Simulation summary

DFT (r2SCAN) gives Cu2Ni2Sc (I4/mmm) a mass per unit volume of 7.52 g/cm3, an atomization energy per atom of 4.36 eV/atom and a total density of states (TDOS) at EF of 0.52 per eV per atom.
DFT (PBEsol) predicts that FeNbB (P-62m) has a mass per unit volume of 8.23 g/cm3 and a total density of states (TDOS) at EF of 0.65 per eV per atom.
DFT (r2SCAN) gives ThTe (I41md) a mass per unit volume of 9.27 g/cm3, an atomization energy per atom of 5.31 eV/atom and a total density of states (TDOS) at EF of 0.273 per eV per atom. In experiments on ThTe (CsCl type, Pm-3m), the density is 10.65 g/cm³ (X-ray density).
r2SCAN+rVV10 gives TlAuPo (Pmma) a mass per unit volume of 10.92 g/cm3, a formation energy with respect to competing phases of 40 meV per atom, an atomization energy per atom of 2.97 eV/atom and a total density of states (TDOS) at EF of 0.11 per eV per atom.
DFT (r2SCAN) predicts that CrZnO4 (Cmcm) has a mass per unit volume of 4.21 g/cm3, a formation energy with respect to competing phases of -44 meV per atom and an atomization energy per atom of 4.49 eV/atom.
DFT (r2SCAN) gives ScRbSe2 (R-3m) a mass per unit volume of 4.34 g/cm3, a formation energy with respect to competing phases of -48 meV per atom and an atomization energy per atom of 4.31 eV/atom.
DFT (r2SCAN) gives Be2Ni3Mg (P4/mmm) a mass per unit volume of 5.89 g/cm3, a formation energy with respect to competing phases of 43 meV per atom, an atomization energy per atom of 4.19 eV/atom and a total density of states (TDOS) at EF of 0.25 per eV per atom.
r2SCAN+rVV10 gives Hg2PbS2Br2 (I212121) a mass per unit volume of 6.64 g/cm3, a formation energy with respect to competing phases of 45 meV per atom and an atomization energy per atom of 2.50 eV/atom.